Calculations on the reaction O-Sn(OMe)3* + H2O → O-Sn(OH)(OMe)2* + MeOH (co-reactant's ligand exchange; following O-H* + Sn(OMe)4 → O-Sn(OMe)3* + MeOH; the grafted Sn is bonded to two O and one OH of the surface) on β-Ga2O3(010), hydroxylated, terminal OH 5.8 nm⁻², bridging OH 5.8 nm⁻² (1.37 nm² surface cell) with r2SCAN+rVV10 yield a bond distance of the new Sn-O bond in the product state of 1.99 Å.
Calculations on the reaction O-H* + SnEt4 → O-SnEt3* + C2H6 (first ligand exchange) on OH-terminated α-cristobalite SiO2(101) with 4.9 OH nm⁻² as single silanols (1.63 nm² supercell) with r2SCAN+rVV10 yield a final-state Sn–O bond length (new bond) of 2.03 Å.